According to r2SCAN+D3(BJ), a neutral missing Zr atom (next to 6 Te) in Zr3Se2Te4 (P-3m1, trigonal) (36-atom cell) has an electronic density of states near the Fermi level (within about 0.4 eV) of 0.351 states/eV per atom.
At the PBEsol+D3(BJ) level, a neutral Te vacancy (site 5 of 6) in MgCd2Te3 (Cm) (36-atom cell, from the pure elements) (remark: doubtful: it includes the strain energy of another functional's geometry) shows a defect formation enthalpy ΔHf of 3.2 eV.
According to DFT (PBEsol), H6AlO4I (C2/c, monoclinic) has a calculated largest gap near EF of 4.427 eV and a calculated HOMO-LUMO gap of 4.427 eV.
At the optB88-vdW level, Zr2TaNbSe4Te4 (C2/m, monoclinic) shows an electronic density of states near the Fermi level (within about 0.4 eV) of 0.420 states/eV per atom.
According to GFN1-xTB (tight binding), neutral antisite Sn on the Si sublattice (site 5 of 5) in SnSi5C2Ge4 (P1, triclinic) (24-atom cell) (remark: doubtful: the cells may differ in a second way, such as a distortion that only some of them made, so their differences needn't come from the stated change) has an electronic density of states near the Fermi level (within about 0.4 eV) of 0.262 states/eV per atom.
According to mBEEF, Zr replacing Ti in TiV3In2C2 (P3m1, trigonal) (1 in 4) (remark: doubtful: it includes the strain energy of another functional's geometry) has a substitution energy E_sub of 0.4 eV.
At the DFT (r2SCAN) level, Ir replacing Bi (site 2 of 2) in rhombohedral barium bismuth oxide (1 in 8) shows a unit-cell parameter a of 6.149 angstrom, a c of 14.88 angstrom, an average of the 6 shortest interatomic distances from the doping site of 1.996 angstrom and a change in average atomic volume of -2.019 %.
At the DFT (PBEsol) level, a scheelite-type neodymium orthoarsenate(001) slab (5.7 Å film) shows a surface energy per unit area of 0.7 J/m2.